Calculated properties

compound & symmetry & method & remark & result \\
\hline
C7H5FeNO5 & P21/c & r2SCAN+rVV10 shifted to the HSE06 gap & - & refractive index at 589 nm (at 21° from a) 0.78; refractive index at 589 nm (at 25° from c) 1.50; refractive index at 589 nm (along b) 1.56 \\
Fr2ZrTe3O12 & R-3m & DFT-HSE06 & - & theoretical least direct gap 3.94 eV; theoretical band gap with spin-orbit coupling 3.46 eV; theoretical least direct gap with spin-orbit coupling 3.91 eV \\
Sc4WRu5 & P4/mmm & DFT-r2SCAN & metallic, and in good metals electrons carry most of the heat & bulk over shear modulus 2.20; longitudinal sound speed 5.51 km/s; transverse sound speed 2.93 km/s; mean sound speed 3.27 km/s; Debye temperature 387 K; minimum lattice thermal conductivity 1.0 W/(m K) \\
Ni9CuSi2 & P4/mmm & DFT-r2SCAN & - & energy of formation -0.26 eV per atom \\
C12H19NO4 & P21 & r2SCAN+rVV10 & - & field gradient Vzz (N) 2.92 ×10²¹ V/m²; field gradient's asymmetry (N) 0.98; quadrupole coupling size (N) 1.44 MHz; highest NQR line (N) 1.44 MHz \\
C4H18Cl4CoN8O4 & P21/c & DFT-HSE06 & - & theoretical band gap 4.75 eV \\
Ba2Cr5S10 & P-1 & DFT-r2SCAN & - & electrons per atom (filled shells, Ba 5p) 6.0; band centre from the Fermi level (filled shells, Ba 5p) -12.75 eV; electrons per atom (filled shells, Cr 3d) 4.7; band centre from the Fermi level (filled shells, Cr 3d) -2.25 eV; electrons per atom (filled shells, S 3p) 4.8; band centre from the Fermi level (filled shells, S 3p) -2.80 eV \\
(H3O)BePO4 & Pna21 & DFT-r2SCAN & - & mean Bader basin volume (Be) 1.4 Å³; mean Bader basin volume (H) 1.4 Å³; mean Bader basin volume (P) 2.7 Å³; mean Bader basin volume (O) 15.7 Å³ \\